Calculated properties

r2SCAN+rVV10 predicts that the band of the antisymmetric C-H stretch of CH2 bonded to C and N (one mode per cell) at the reacting site after the step Hf(NEtMe)4 → Hf(NEtMe)3* + NEtMe* on clean β-Si3N4(0001) slab (1.5 nm² surface cell) (remark: such values missed their lab check in r2SCAN+rVV10; the product may have lower forms) has a harmonic vibrational wavenumber ν̃ of 2924 cm^-1, a ν_anh (Morse estimate) of 2785 cm^-1 and a harmonic frequency of the deuterated isotopologue (D replacing H) of 2164 cm^-1. ωB97X-D3(BJ) predicts that gaseous TeS2⁻ (doublet, anion of: tellurium disulfide) has a harmonic frequency ω_1 (of 3 modes, lowest first) of 154 cm^-1, a harmonic frequency ω_2 (of 3 modes, lowest first) of 448 cm^-1 and a harmonic frequency ω_3 (of 3 modes, lowest first) of 451 cm^-1. r2SCAN+rVV10 gives the band of the bend of OH bonded to Si (mixed with the Si-O stretch of OH bonded to Si; motion of the slab's own bonds; the higher in wavenumber of 2 such; one mode per cell) at the reacting site before the step O-H* + Si2Cl6 → O-Si(SiCl3)Cl2* + HCl (SiCl3 = trichlorosilyl) on amorphous SiO2 slab bearing 4.1 OH per square nanometer of surface (1.5 nm² surface cell) (remark: such values missed their lab check in r2SCAN+rVV10; one small patch, and a learned potential made the glass; less sure, as it couples to atoms that were held) a harmonic vibrational wavenumber ν̃ of 868 cm^-1. r2SCAN+rVV10 gives a gain peak (mostly the O-H stretch of OH bonded to two Hf) in the infrared difference spectrum (after less before, reacting groups only, field normal to the surface, 20 cm-1 line width) of the step O-H* + HfCl4 → O-HfCl3* + HCl on HfO2(-111) (monoclinic, hydroxylated, terminal OH 2.3/nm², bridging OH 2.3/nm²) (1.3 nm² surface cell) (remark: such values missed their lab check in r2SCAN+rVV10; the product may have lower forms) a harmonic vibrational wavenumber ν̃ of 3786 cm^-1. ωB97X-D3(BJ) predicts that gaseous ZrI3⁺ (singlet, cation of: zirconium triiodide) has a harmonic frequency ω_1 (of 6 modes, lowest first) of 54 cm^-1, a harmonic frequency ω_2 (of 6 modes, lowest first) of 55 cm^-1, a harmonic frequency ω_3 (of 6 modes, lowest first) of 56 cm^-1, a harmonic frequency ω_4 (of 6 modes, lowest first) of 242 cm^-1, a harmonic frequency ω_5 (of 6 modes, lowest first) of 317 cm^-1 and a harmonic frequency ω_6 (of 6 modes, lowest first) of 318 cm^-1. PBEsol at r2SCAN's lattice gives a substitutional O impurity at the N site in alpha-gallium nitride (charge +1, C3v symmetry, local vibrational mode: the highest of 2, 2-fold degenerate, in a phonon gap) (remark: its lab check passed, but had no case like this) an ω_harm of 417 cm^-1. r2SCAN+rVV10 gives a gain peak (mostly the bend of OH bonded to two Al and Hf; the lower in wavenumber of 2 such) in the infrared difference spectrum (after less before, reacting groups only, field normal to the surface, 20 cm-1 line width) of the step O-H* + HfI4 → O-HfI3* + HI on surface-hydroxylated α-Al2O3(0001) with bridge-bonded OH at an areal density of 15.3 nm⁻² (1.4 nm² surface cell) (remark: such values missed their lab check in r2SCAN+rVV10; the product may have lower forms) a harmonic vibrational wavenumber ν̃ of 1083 cm^-1. DFT (PBEsol) predicts that the band of the O-H stretch of hydrogen-bonded OH bonded to Ge (one mode per cell) at the reacting site after the step O-H* + Hf(NEtMe)4 → O-Hf(NEtMe)3* + HNEtMe on fully passivated Ge(100)-2×1 with one OH on each dimer atom along one side of the row and one H on each along the other (1.3 nm² surface cell) (remark: the product may have lower forms) has a harmonic vibrational wavenumber ν̃ of 2970 cm^-1.